compound, symmetry, system, theory, remark, result
Pt3C, #12, spin polarization neglected, r2SCAN, -, mean atomic volume 14 Å^3/atom
MnCoSe3, #12, -, r2SCAN+rVV10, -, magnetic moment 0.8 μB/atom
Fe5WP3, #38, -, r2SCAN, -, enthalpy of formation -0.3 eV atom⁻¹
Fe3TiScSi, #186, -, r2SCAN, -, density ρ 5.86 g/cc; formation energy ΔE_cp relative to the most competing phases 21 meV per atom; atomization energy per atom 5.00 eV atom⁻¹; electronic density of states at the Fermi level N(E_F) 0.49 per eV per atom
Pt2MnIn, I4/mmm, -, r2SCAN, -, E(lowest collinear) − E(spin spiral) 10.6 meV per magnetic atom; spin-spiral rotation angle per unit length 125 ° per nm; real-space periodicity of the spiral magnetic order 29 angstrom; angle away from parallel or antiparallel alignment for the spiral's nearest rotating spins 47 deg
CrBaS3, #19, -, r2SCAN, -, mean atomic volume 27 Å^3/atom
BaTl2GeTe4(110) surface, #121, -, r2SCAN, -, E_surf 0.1 J m⁻²
beryllium oxide (BeO), #194, -, r2SCAN, -, magnetic moment 0.0 μB/atom
Ni5Fe5Si6, #38, "double counting: fixed, bands: r2scan, kelvin: 300", r2SCAN+DMFT at 300 K with a fixed double counting, -, magnetic-ion share of the DMFT DOS at the gap edge where that share is smaller (0 if gapless or if a wide band sets the gap) 0.00 %
TiCr2N2, #12, -, r2SCAN, -, density ρ 5.78 g/cc; formation energy ΔE_cp relative to the most competing phases 93 meV per atom; atomization energy per atom 5.28 eV atom⁻¹; electronic density of states at the Fermi level N(E_F) 0.30 per eV per atom
In6RbCs2, #123, -, r2SCAN, -, mean atomic volume 44 Å^3/atom
MoTi2As5, #12, -, r2SCAN+rVV10, -, mean atomic volume 18 Å^3/atom
BeHgCu2O5, #3, -, r2SCAN+rVV10, -, mean atomic volume 11 Å^3/atom
NiLa2Ba2As4, #11, -, r2SCAN, -, enthalpy of formation -1.3 eV atom⁻¹
K2NiF4-type RuBa2O4, -, -, r2SCAN, -, density ρ 6.81 g/cc; formation energy ΔE_cp relative to the most competing phases -8 meV per atom; atomization energy per atom 5.40 eV atom⁻¹; electronic density of states at the Fermi level N(E_F) 0.29 per eV per atom
Sn2In2BaSb2(01-18) surface, #166, -, r2SCAN, perhaps lowered by a distortion, E_surf 0.5 J m⁻²
CoFe3Li4As4, #50, -, r2SCAN, -, density ρ 4.96 g/cc; formation energy ΔE_cp relative to the most competing phases 19 meV per atom; atomization energy per atom 3.52 eV atom⁻¹; electronic density of states at the Fermi level N(E_F) 0.19 per eV per atom
TaCo3O6, #146, -, r2SCAN+U, -, magnetic moment 0.0 μB/atom
FeV, #140, -, PBEsol, -, enthalpy of formation 0.1 eV atom⁻¹
Mn5Sc2, #139, -, r2SCAN, -, magnetic moment 0.0 μB/atom
ordered MgTe0.75S0.25, #25, -, r2SCAN+rVV10, -, magnetic moment 0.0 μB/atom
PtC, P21/m, -, r2SCAN+rVV10, -, enthalpy of formation 0.1 eV atom⁻¹
Ta5ZrC2, #11, spin polarization neglected, r2SCAN, -, enthalpy of formation -0.5 eV atom⁻¹
FeScSe3, P-6m2, -, r2SCAN+rVV10, -, density ρ 4.88 g/cc; formation energy ΔE_cp relative to the most competing phases 202 meV per atom; atomization energy per atom 4.42 eV atom⁻¹; electronic density of states at the Fermi level N(E_F) 0.24 per eV per atom